Computed values

r²SCAN predicts that SrPdPtGa2 in P4/nmm has a cell volume per atom of 20 Å³/atom.
HSE06 gives Li2AgIrCl8 in P-1 a calculated E_gap of 0.2 eV.